DFT results

## zinc germanium phosphide (No. 115), silicon on the phosphorus site (Si_P), on 1 of 16 sublattice sites
DFT (PBEsol) results
substitution energy: 1.24 eV

## rhodium, (11-20) slab, t ≈ 8 Å, outermost Rh atoms replaced with Pd
DFT (PBE) results
work function: 4.77 eV

## Al2Ru4NbTi (No. 166)
DFT (PBE) results
lattice constant a: 4.342 Å
lattice constant c: 21.25 Å
density: 8.603 g/cm³
mean distance to the nearest neighbour: 2.637 Å
shortest distance between two atoms: 2.621 Å

## PbSnSi4C3Ge3 (No. 8)
r2SCAN meta-GGA results
mean distance from Sn to its 2 nearest neighbours: 2.172 Å
mean distance from Pb to its 2 nearest neighbours: 2.441 Å

## θ-Al2Cu (I4/mcm), (101) surface, 3.8 Å film
r2SCAN meta-GGA results
surface energy: 1.26 J/m²

## Ga3Al2As2Sb3 (R3m), (11-20) surface, 8.5 Å film
DFT-LDA results
remark: doubtful: it includes the strain energy of another functional's geometry
surface energy: 0.68 J/m²

## (11-20) Al2GaP3 surface (No. 156), 7.8 Å thick layer
AM05 results
ionization potential: 5.41 eV

## delafossite CuLaO2 (No. 166), zinc on the copper site (Zn_Cu), on 1 of 8 sublattice sites
PBEsol+U results
net spin moment of the cell: 1 μB
largest spin moment on one atom: 0.306 μB

## germanium nitride (No. 159), sulfur on the nitrogen site (S_N) (site 1 of 4), on 1 of 16 sublattice sites
DFT (PBEsol) results
remark: doubtful
substitution energy: 2.86 eV

## TaWSe4 (Pmmn), sheet, 1 layer
DFT (PBEsol) results
calculated band gap: 0.00 eV

## Au4Pb2As2PSb (Cm)
DFT (PBEsol) results
density of states within about 0.4 eV of the Fermi level: 0.374 states/eV per atom

## niobium diselenide (No. 194)
LDA (VWN) results
density of states within about 0.2 eV of the Fermi level: 0.854 states/eV per atom

## ordered In0.5Ga0.5P0.5Sb0.5 (No. 160)
DFT (PBE) results
density of states within about 0.4 eV of the Fermi level: 0.157 states/eV per atom

## (11-20) ordered Sr0.5Ca0.5F2 surface (No. 166), 5.9 Å thick layer
HSE06@PBE results
ionization potential: 8.15 eV

## (001) B1 yttrium nitride surface, 4.9 Å thick layer
DFT (PBEsol) results
mean distance to the nearest neighbour: 2.247 Å
distance between the film's outermost nuclei: 2.316 Å
shortest distance between two atoms: 2.247 Å

## Ta4V (Fmmm), (010) surface, 4.6 Å film
DFT (PBE) results
density of states within about 0.2 eV of the Fermi level: 1.386 states/eV per atom